Calculations on the Pd₂BiTe₂(0001) surface (P6₃/mmc) with RPBE yield a DFT-RPBE adsorption energy E_ads of H of 0.64 eV.
With RPBE, we obtain for the GaZnNb₄C₂(0001) surface (P6̄m2) a DFT-RPBE adsorption energy E_ads of H of -1.05 eV.